| crystal | case | theory | remark | result |
|---|---|---|---|---|
| low-density a-InGaZnO4 (ρ = 5.53 g/cm³) | O atom (neighbours Zn at 2.02 Å (which has 4 O), In at 2.15 Å (6 O), In at 2.24 Å (6 O), In at 2.31 Å (5 O); 3.21 Å from the defect) at an O vacancy (charge +1; the missing O was bonded to 2 In and 1 Zn; nearest metals In at 2.1 Å, In at 2.1 Å, Zn at 2.7 Å, Zn at 3.6 Å and Zn at 3.7 Å) | r²SCAN | a learned potential made the glass; it may ionize in a larger cell; this form is never the stable one in HSE06 | net s spin on the atom (in its PAW sphere) 0.005 electrons; net p spin on the atom (in its PAW sphere) 0.033 electrons |
| amorphous GaZnO_x (Ga/Zn = 5/1) | Ga atom (neighbours O at 1.86, 1.91, 1.93, 1.99 and 2.18 Å; nearest metal Ga at 3.01 Å; 4.44 Å from the defect) at an O vacancy (charge +1; the missing O was bonded to 3 Ga; nearest metals Ga at 1.7 Å, Ga at 1.9 Å, Ga at 2.1 Å, Ga at 2.8 Å and Zn at 3.1 Å) | r²SCAN | a learned potential made the glass; this form is never the stable one in HSE06 | net s spin on the atom (in its PAW sphere) 0.004 electrons; net p spin on the atom (in its PAW sphere) 0.003 electrons; net d spin on the atom (in its PAW sphere) 0.001 electrons |
| amorphous GaZnO_x (Ga/Zn = 1/2) | Zn atom (neighbours O at 1.92, 1.95, 2.04 and 2.10 Å; nearest metal Zn at 2.86 Å; 4.84 Å from the defect) at an O vacancy (charge +1; the missing O was bonded to 1 Ga and 2 Zn; nearest metals Zn at 1.6 Å, Ga at 1.8 Å, Zn at 2.4 Å, Ga at 3.2 Å and Zn at 3.4 Å) | r²SCAN | a learned potential made the glass; this form is never the stable one in HSE06 | net s spin on the atom (in its PAW sphere) 0.001 electrons; net p spin on the atom (in its PAW sphere) 0.002 electrons; net d spin on the atom (in its PAW sphere) 0.003 electrons |
| amorphous 1:4:1 indium-gallium-zinc oxide | In atom (neighbours O at 2.07, 2.09, 2.12, 2.19 and 2.20 Å; nearest metal Ga at 3.00 Å; 4.5 Å from the defect) at an O vacancy (charge +1; the missing O was bonded to 3 Ga; nearest metals Ga at 1.7 Å, Ga at 2.1 Å, Ga at 2.4 Å, Ga at 3.4 Å and In at 3.6 Å) | r²SCAN | a learned potential made the glass; this form is never the stable one in HSE06 | net s spin on the atom (in its PAW sphere) 0.002 electrons; net p spin on the atom (in its PAW sphere) 0.001 electrons; net d spin on the atom (in its PAW sphere) 0.001 electrons |
| amorphous GaZnO_x (Ga/Zn = 1/1) | Ga atom (neighbours O at 1.82, 1.83, 1.84 and 1.88 Å; nearest metal Zn at 2.99 Å; 4.72 Å from the defect) at an O vacancy (charge +1; the missing O was bonded to 3 Ga; nearest metals Ga at 1.8 Å, Ga at 2.0 Å, Ga at 2.1 Å, Zn at 3.3 Å and Zn at 3.6 Å) | HSE06 on r2SCAN geometries | a learned potential made the glass; this form is never the stable one in HSE06 | net s spin on the atom (in its PAW sphere) 0.003 electrons; net p spin on the atom (in its PAW sphere) 0.003 electrons; net d spin on the atom (in its PAW sphere) 0.001 electrons |